DFT results

Formula; Space group; Case; Functional; Remark; Result; measured
Cu2B2Se3S; C2; at a temperature of 600 K; r²SCAN; -; "cubic force at classical thermal amplitudes (% of harmonic) 23; four-phonon percentage of the total scattering rate of heat-carrying phonons 11; tunnelling contribution as a percentage of thermal conductivity 7"; -
GeSbS; Pnna; -; r²SCAN+rVV10; -; "centroid of the Ge-projected phonon DOS 190 cm⁻¹; centroid of the Sb-projected phonon DOS 116 cm⁻¹; centroid of the S-projected phonon DOS 234 cm⁻¹"; -
Mo3Te2Se4; P-6m2; -; r²SCAN+rVV10; -; volume 22.9 Å^3/atom; -
Sr5Bi3F; I4/mcm; at 300 K; r²SCAN+rVV10; -; "lattice thermal conductivity along the a axis 0.70 W/(m·K); lattice thermal conductivity along the b axis 0.70 W/(m·K); LTC along the c-axis 0.78 W/(m·K)"; -
Cd2GeSiAs4; I-4; -; HSE06 + spin-orbit coupling; -; "intrinsic electron or hole concentration at 600 K 3.2e+14 per cm³; intrinsic electron or hole concentration at 900 K 2.1e+16 per cm³"; -
BaSr2CaTe4; P2/m; -; r²SCAN+rVV10; without LO-TO splitting; highest optical phonon frequency at Γ 170 cm⁻¹; -
Ba6AsP3; R3; -; r²SCAN + spin-orbit coupling; The undoped crystal's own electrons and holes change the coefficient by 10 μV/K or more up to 10¹⁸ per cm³ at 900 K, and the second set's often at heavier doping and lower temperature too. Those values hang on the gap, and on giving electrons and holes the same relaxation time. r2SCAN usually makes a gap too narrow. HSE06 gives these bands a gap of 1.43 eV; thermoelectric power of the undoped crystal at 900 K -526 μV K⁻¹; -
BeCdSi2As4; I-4; -; r²SCAN; -; "rms displacement of Be along c at 298 K 0.101 Å; √⟨u_⊥c²⟩ of Be at 298 K 0.103 Å; rms displacement of Cd along c at 298 K 0.107 Å; √⟨u_⊥c²⟩ of Cd at 298 K 0.103 Å; rms displacement of Si along c at 298 K 0.081 Å; √⟨u_⊥c²⟩ of Si at 298 K 0.084 Å"; -
Ru2TiGe; Fm-3m; holes; r²SCAN + spin-orbit coupling; The undoped crystal's own electrons and holes change the coefficient by 10 μV/K or more up to 10¹⁹ per cm³ at 300 K, up to 10¹⁹ at 600 K and up to 10²⁰ at 900 K, and the second set's often at heavier doping and lower temperature too. Those values hang on the gap, and on giving electrons and holes the same relaxation time. HSE06 gives these bands a gap of 0.69 eV; "Seebeck coefficient (1e+18 cm⁻³ doping, 900 K) 74 μV K⁻¹; Seebeck coefficient (1e+19 cm⁻³ doping, 900 K) 83 μV K⁻¹; Seebeck coefficient (1e+20 cm⁻³ doping, 900 K) 120 μV K⁻¹"; -
SrPo; Fm-3m; at 600 K; r²SCAN+rVV10; -; "cubic force at classical thermal amplitudes (% of harmonic) 28; four-phonon percentage of the total scattering rate of heat-carrying phonons 23; tunnelling contribution as a percentage of thermal conductivity 2"; -
half-Heusler LuNiSb; F-43m; -; HSE06 + spin-orbit coupling; -; "intrinsic electron or hole concentration at 300 K 6.3e+16 per cm³; intrinsic electron or hole concentration at 600 K 3.5e+18 per cm³; intrinsic electron or hole concentration at 900 K 1.7e+19 per cm³"; -
BaFeRhO6; P312; at a temperature of 300 K; r²SCAN+U; -; "upper cut-off frequency enclosing 50% of the integrated spectral thermal conductivity κ(ω) 64 cm⁻¹; upper cut-off frequency enclosing 90% of the integrated spectral thermal conductivity κ(ω) 252 cm⁻¹"; -
GaAl2As3; Cc; -; r²SCAN; -; "1D RMS atomic displacement (Al, 0 K) 5.1 pm; 1D RMS atomic displacement (Al, 300 K) 9.0 pm; 1D RMS atomic displacement (Ga, 0 K) 4.3 pm; 1D RMS atomic displacement (Ga, 300 K) 9.1 pm; 1D RMS atomic displacement (As, 0 K) 4.0 pm; 1D RMS atomic displacement (As, 300 K) 8.4 pm"; -
LaZnPO; P4/nmm; free carriers (electrons); r²SCAN + spin-orbit coupling; The undoped crystal's own electrons and holes change the coefficient by 10 μV/K or more up to 10¹⁸ per cm³ at 900 K, and the second set's often at heavier doping and lower temperature too. Those values hang on the gap, and on giving electrons and holes the same relaxation time. r2SCAN usually makes a gap too narrow. HSE06 gives these bands a gap of 1.40 eV; "Seebeck coefficient (1e+18 cm⁻³ doping, 600 K) -450 μV K⁻¹; Seebeck coefficient (1e+19 cm⁻³ doping, 600 K) -257 μV K⁻¹; Seebeck coefficient (1e+20 cm⁻³ doping, 600 K) -99 μV K⁻¹"; -
AuSbS2; C2/c; -; r²SCAN+rVV10 and r²SCAN; -; "Fröhlich coupling constant α for electrons 0.672; conduction-band polaron binding energy 15 meV; electron polaron effective mass 0.52 mₑ; mean polar LO phonon energy 22 meV"; -
3R-MoSeS; -; -; HSE06 + spin-orbit coupling; -; "relaxation-time-normalized electrical conductivity of the undoped crystal parallel to the a axis at 900 K 0.0032 ×10¹⁸ per Ω m s; c-axis electrical conductivity per relaxation time σ/τ of the undoped material at 900 K 0.0022 ×10¹⁸ per Ω m s"; -
Ba2PtSe; R-3m; at a temperature of 600 K; r²SCAN+rVV10; -; "lattice thermal conductivity along the a axis 1.4 W/(m·K); lattice thermal conductivity along the b axis 1.4 W/(m·K); LTC along the c-axis 1.4 W/(m·K)"; -
Ruddlesden-Popper Ba2SnO4; I4/mmm; at a temperature of 300 K; r²SCAN; -; "median MFP of heat-carrying phonons 44 nm; median phonon group velocity (heat-carrying modes) 2.7 km s⁻¹; median τ of heat-carrying phonons 14 ps"; -
RbCdBr3; Pnma; -; r²SCAN+rVV10 and r²SCAN; -; "strongest infrared line wavenumber 109 cm⁻¹; absolute infrared intensity of the most intense band 100 km/mol; sum of IR intensities 378 km/mol; maximum polar LO phonon wavenumber 185 cm⁻¹"; -
Hg3BeS4; I-42m; -; r²SCAN; -; volume 22.4 Å^3/atom; -
MgZn7O8; Cm; free carriers (electrons); HSE06 + spin-orbit coupling; -; "Seebeck coefficient (1e+18 cm⁻³ doping, 300 K) -325 μV K⁻¹; Seebeck coefficient (1e+19 cm⁻³ doping, 300 K) -145 μV K⁻¹; Seebeck coefficient (1e+20 cm⁻³ doping, 300 K) -39 μV K⁻¹"; -
SrHI; P4/nmm; -; r²SCAN+rVV10; -; "vibrational free energy F_vib at T = 50 K 62 meV/atom; vibrational free energy F_vib at T = 100 K 57 meV/atom; vibrational free energy F_vib at T = 200 K 36 meV/atom; vibrational free energy F_vib at T = 298 K 6 meV/atom; vibrational free energy F_vib at T = 600 K -120 meV/atom; vibrational free energy F_vib at T = 1000 K -342 meV/atom"; -
PdSnS; Pca21; at a temperature of 600 K; r²SCAN; -; "median MFP of heat-carrying phonons 54 nm; median phonon group velocity (heat-carrying modes) 2.4 km s⁻¹; median τ of heat-carrying phonons 18 ps"; -
Sr3YCr2O8; P1; -; r²SCAN+U and HSE06; signs depend on the cell's orientation; "piezoelectric stress coefficient e31 0.06 C/m2; piezoelectric stress coefficient e32 -0.03 C/m2; piezoelectric stress coefficient e33 -0.02 C/m2; piezoelectric stress coefficient e34 -0.03 C/m2; piezoelectric stress coefficient e35 -0.02 C/m2; piezoelectric stress coefficient e36 0.09 C/m2"; -
La2MgHfO6; P21/c; -; r²SCAN; -; volume 13.2 Å^3/atom; -
hcp Ag; P63/mmc; -; r²SCAN; -; "ρ (I ∥ a) at 300 K 2.0 μΩ-cm; ρ (I ∥ c) at 300 K 1.9 μΩ-cm"; Ag (Fm-3m): resistivity 1.59 μΩ cm (bulk)
Zr2SeS3; C2/m; -; r²SCAN + spin-orbit coupling; The undoped crystal's own electrons and holes change the coefficient by 10 μV/K or more up to 10¹⁹ per cm³ at 900 K, and the second set's often at heavier doping and lower temperature too. Those values hang on the gap, and on giving electrons and holes the same relaxation time. r2SCAN usually makes a gap too narrow. HSE06 gives these bands a gap of 1.26 eV; "undoped electrical conductivity over relaxation time at 600 K 0.0020 ×10¹⁸ per Ω m s; undoped electrical conductivity over relaxation time at 900 K 0.065 ×10¹⁸ per Ω m s"; -
BaSrGa2Si2; P-3m1; -; r²SCAN; -; "superconducting critical temperature T_c at μ* = 0.10 8.6 K; superconducting critical temperature T_c at μ* = 0.16 6.7 K"; -
Ag3CuIn4Te8; P-4; -; r²SCAN and r²SCAN+rVV10; -; low-frequency dielectric constant 12.8; -
Zn4Se3S; P-43m; -; r²SCAN; -; "average linear thermal expansion coefficient at 300 K 7.9 10⁻⁶/K; average linear CTE (300–1000 K) 8.5 10⁻⁶/K; full-QHA average linear expansion coefficient α at 300 K 8.2 10⁻⁶/K; mode-averaged Grüneisen parameter ⟨γ⟩ at T = 300 K 0.90; (∂P/∂T)_V at 300 K 1.6 MPa/K; volumetric expansion from zero-point vibrations relative to the static lattice 0.44 % of volume"; -
Ba2BiInSe5; Cmc21; free carriers (electrons); r²SCAN + spin-orbit coupling; -; "Seebeck coefficient (1e+18 cm⁻³ doping, 900 K) -622 μV K⁻¹; Seebeck coefficient (1e+19 cm⁻³ doping, 900 K) -425 μV K⁻¹; Seebeck coefficient (1e+20 cm⁻³ doping, 900 K) -234 μV K⁻¹; Seebeck coefficient (1e+21 cm⁻³ doping, 900 K) -68 μV K⁻¹"; -
Cr4SnSe8; R-3m; at a temperature of 300 K; r²SCAN; -; "cubic force at classical thermal amplitudes (% of harmonic) 23; four-phonon percentage of the total scattering rate of heat-carrying phonons 9; tunnelling contribution as a percentage of thermal conductivity 7"; -